Calculated properties

AlF3(01-12)/SiO2(001) (P4_12_12) interface
functional: r2SCAN+rVV10
shortest nearest-neighbour distance across the interface: 1.67 Å
interface dipole Δ: 1.02 eV

BPO4(100)/InSb(100)
functional: r2SCAN+rVV10 with HSE06 band edges
VBO (BPO4 relative to InSb): -7.84 eV
CBO (BPO4 relative to InSb): 1.71 eV

Al0.5Ga0.5As0.875Sb0.125/Ge0.9375Sn0.0625 on Ge(110)
functional: HSE06 with spin–orbit coupling
VBO (Al0.5Ga0.5As0.875Sb0.125 relative to Ge0.9375Sn0.0625): -0.822 eV
calculated band gap of Al0.5Ga0.5As0.875Sb0.125: 1.608 eV
calculated band gap of Ge0.9375Sn0.0625: 0.482 eV

NbC/AlN(0001) contact
functional: DFT (r2SCAN)
specific interfacial energy: 1.39 J/m²

Sb2Te(0001)/InGaO3(0001) contact
functional: r2SCAN+rVV10 with HSE06 band edges
remark: this method failed a lab check: a barrier's change between two metals on one substrate
electron injection barrier: 0.09 eV
hole injection barrier: 3.20 eV

cubic ZnS(110)/ZnSiO3(100)
functional: r2SCAN+rVV10 with HSE06 band edges
VBO (ZnS relative to ZnSiO3): 2.05 eV
CBO (ZnS relative to ZnSiO3): -0.10 eV

Ta/AlGaN2(0001) contact
functional: r2SCAN with HSE06 band edges
remark: this method failed its lab check
electron injection barrier: 1.55 eV
hole injection barrier: 2.63 eV

MgTe2O5(010)/Ba2PbO4(112) interface
functional: r2SCAN+rVV10
work of separation per unit area: 1.36 J/m²
shortest nearest-neighbour distance across the interface: 1.98 Å
interface dipole Δ: 1.40 eV